Computed values

PBE predicts that PbSn3Cs4I12 [I4/m] has an E_mix (ref. CsSnI3 and CsPbI3, both P4/mbm) of 0.547 meV/atom and a hole eff. mass (directional harmonic avg.) of 0.131 mₑ.